r2SCAN+rVV10 gives bare Cu(111) following sulfur adsorption, 4.6 × 10¹⁴ cm⁻² S added (0.66 nm^2 surface supercell) a number of broken back bonds in the cell of 0.0.
r2SCAN+rVV10 predicts that initially bare Ru(0001), after adsorbing 7.9 N per nm² (0.76 nm² cell) has a number of broken back bonds in the cell of 0.0.
r2SCAN+rVV10 gives monolayer Cl-terminated Si(111) (one Cl per top Si atom) after uptake of a further 5.2 Cl atoms per nm² (1.15 nm^2 surface supercell) (remark: a rebuilt layer, which a real surface needn't reach) a number of broken back bonds in the cell of 15.
r2SCAN+rVV10 gives hydroxylated wurtzite ZnO(0001) with 5.6 bridging OH per nm², after replacing 3.7 OH per nm² by Br (1.08 nm^2 surface supercell) (remark: the polar slab has an unscreened field) a number of broken back bonds in the cell of 0.0.
r2SCAN+rVV10 predicts that hydroxylated rutile SnO2(110), with 4.7 terminal OH and 4.7 bridging OH per nm², after adsorbing 1.6 HCl per nm² (1.29 nm^2 surface supercell) (remark: sensitive to the slab's thickness) has a number of broken back bonds in the cell of 0.0.
r2SCAN+rVV10 gives the otherwise clean (10-10) surface of β-Si3N4 at an adsorbed HF coverage of 0.8 nm⁻² (1.32 nm^2 surface supercell) (remark: a rebuilt layer, which a real surface needn't reach) a number of broken back bonds in the cell of 1.
r2SCAN+rVV10 gives bare Al(111) following iodine adsorption, 1.2 × 10¹⁴ cm⁻² I added (0.83 nm^2 surface supercell) a number of broken back bonds in the cell of 0.0.
r2SCAN+rVV10 predicts that initially bare bixbyite In2O3(111), after adsorbing 3.4 HF per nm² (1.78 nm² cell) (remark: a rebuilt layer, which a real surface needn't reach) has a number of broken back bonds in the cell of 3.
r2SCAN+rVV10 predicts that F-substituted hydroxylated α-Al2O3(0001), initially 15.3 bridging OH per nm², with 0.7 per nm² of them replaced by F (1.37 nm^2 surface supercell) has a number of broken back bonds in the cell of 0.0.
r2SCAN+rVV10 predicts that GaN(0001), with OH on three in four of the top Ga atoms and H2O on the rest, after replacing 2.9 OH per nm² by Br (1.05 nm² cell) (remark: a rebuilt layer, which a real surface needn't reach; the polar slab has an unscreened field; the starting surface has a lower form) has a number of broken back bonds in the cell of 3.
r2SCAN+rVV10 gives the initially bare surface of amorphous HfO2 with sulfur replacing 7.5 oxygen atoms per square nanometer (1.20 nm^2 surface supercell) (remark: a rebuilt layer, which a real surface needn't reach; one patch of a glass that a learned potential made; the slab may be too thin) a number of broken back bonds in the cell of 3.
r2SCAN+rVV10 predicts that initially bare Pt(110), after adsorbing 13.8 Cl per nm² (0.87 nm² cell) (remark: a rebuilt layer, which a real surface needn't reach; its electronic state is in doubt; r2SCAN+rVV10's magnetism here may be an artefact) has a number of broken back bonds in the cell of 11.